compound; symmetry; theory; result
TlGeBrCl2; Cm, #8; r2SCAN, of the electrons alone, at long wavelengths; "birefringence magnitude 0.321; refr. index 2.264"
SrPdAg4; P-6m2, #187; DFT-r2SCAN; magnetic moment 0.00 Bohr magnetons per atom